| Compound | Symmetry | Method | Result |
|---|---|---|---|
| Cd₂AuCs | R3m, rhombohedral | the bands' velocities (r²SCAN, with PBEsol's spin-orbit correction) | ħω_p (r²SCAN) 4.42 eV |
| Ge(SeO4)2 | C2/c | DD-RSH-CAM with spin-orbit coupling | calculated DD-RSH-CAM direct–fundamental gap difference E_g,dir − E_g 0.00 eV |
| In2Ta3S6 | P-62m | r²SCAN | E_form -1.03 eV per atom |
| MgCu₂GeSe₄ | Pmn2₁, orthorhombic | a fit to the RPA's screening (on r²SCAN's bands) | inverse screening length μ 1.19 Å⁻¹ |
| Sn₄BiTe₃ | I4/mmm, tetragonal | r²SCAN+rVV10 | E_form -0.17 eV per atom |
| Mg₂Si₅N₈ | Cc, monoclinic | an optimally tuned hybrid | calculated energy band gap 5.60 eV |
| ZnCdGe₂As₄ | I4̄, tetragonal | vdW-DF-cx | theoretical density 5.43 g/cc; energy relative to the most stable decomposition products 8 meV atom⁻¹; DOS at E_F 0.00 per eV per atom |
| Cd₃Au | P6₃cm, hexagonal | r²SCAN, harmonic | largest vibrational wavenumber at the Brillouin-zone centre (r2SCAN, LO shift omitted) 157 1/cm; r²SCAN minimum phonon frequency (negative if imaginary, otherwise set to 0) -13 1/cm; r2SCAN frequency of the lowest optical mode at Γ (negative values denote imaginary frequencies) -13 1/cm; phonon cutoff frequency from r2SCAN 160 1/cm; lowest cell-doubling phonon frequency (r2SCAN, negative if imaginary) -8 1/cm |